Task: estimate the r²SCAN result for an O atom (bonded to 1 In, 1 Ga and 1 Zn; 3.40 Å from the defect) at an O vacancy holding one H (charge -1; as H on metal; the missing O was bonded to 2 In, 1 Ga and 1 Zn; nearest metals Zn at 1.6 Å, In at 2.0 Å, In at 2.7 Å, Ga at 3.3 Å and Zn at 3.4 Å) in underdense amorphous InGaZnO4 of density 5.53 g/cm³ (remark: such values missed their lab check; a learned potential made the glass; metals trap two of the electrons, and in HSE06 such forms are almost never as stable as charge +1; includes a lasting rearrangement of the glass).
Answer: C_Q (e²qQ/h) of ¹⁷O -2.91 MHz and asymmetry parameter of the nuclear quadrupole interaction 0.48

Q: What does LAK on r²SCAN geometries give for an O atom (bonded to 1 In, 2 Ga and 1 Zn; 3.81 Å from the defect) at an O vacancy (charge 0; the missing O was bonded to 3 In and 1 Ga; nearest metals Ga at 1.7 Å, In at 2.2 Å, In at 2.5 Å, In at 2.6 Å and Zn at 3.1 Å) in amorphous In-Ga-Zn oxide (In:Ga:Zn = 1:3:2) (remark: such values missed their lab check; a learned potential made the glass)?
A: The C_Q (e²qQ/h) of ¹⁷O is 2.71 MHz.

Q: What does r²SCAN with semicore states give for an O atom (bonded to 1 Ga and 2 Zn at 1.80 to 1.97 Å) in In-Ga-Zn oxide (amorphous, 1:1:2 metal atomic ratio) (undefected host, quenched structure no. 1) (remark: such values missed their lab check; a learned potential made the glass)?
A: The C_Q (e²qQ/h) of ¹⁷O is 3.31 MHz.

Task: estimate the r²SCAN result for an O atom (bonded to 2 Ga and 1 Zn at 1.86 to 1.95 Å) in amorphous Ga-Zn oxide (Ga:Zn = 5:1) (defect-free, quenched sample 1) (remark: such values missed their lab check; a learned potential made the glass).
Answer: C_Q (e²qQ/h) of ¹⁷O 4.41 MHz and asymmetry parameter of the nuclear quadrupole interaction 0.59